Crystal, Case, Theory, Remark, Quadrupole coupling C_Q of ⁶⁷Zn [MHz]
InGaZnO₄ with an amorphous structure, "Zn atom (bonded to 3 O at 1.89 to 1.93 Å), defect-free, quenched sample 1", HSE06 on r2SCAN geometries, such values missed their lab check; a learned potential made the glass, 51.0